Computed values

monoclinic AsCa2O7V (Cm, no. 8), uniaxial strain ∥ [100]: +0.5%; r2SCAN meta-GGA; cell length a: 7.195 Å; b: 9.269 Å; lattice parameter c: 4.916 Å; calculated density: 3.293 g/cm3; average nearest-neighbor distance: 1.803 Å; min. V–1NN distance: 1.687 Å
trigonal BrNaO6Pd (P312, no. 149); r2SCAN+D3(BJ)-ATM; cell volume per atom: 12.1 A^3/atom
hexagonal LaNiSb (P63/mmc, no. 194); HSE06 hybrid DFT (remark: doubtful: it includes the strain energy of another functional's geometry); ΔEf: -1.05 eV/atom
Zn4InGaO7 (P63/mmc), +3% uniaxial strain along [1-100], other dimensions held; DFT (PBEsol); lowest zone-centre optic mode frequency (negative when imaginary): 25.88 cm⁻¹